First-principles data

- hydroxylated m-HfO2(-111) with 2.3 terminal and 2.3 bridging OH groups per nm², reaction O-H* + Hf(NEtMe)4 → O-Hf(NEtMe)3* + HNEtMe (first ligand exchange), 1.31 nm² simulation cell: rev-vdW-DF2//r2SCAN+rVV10 (remark: not checked against measurements; includes a rearrangement after desorption) desorption energy of the gaseous product -0.19 eV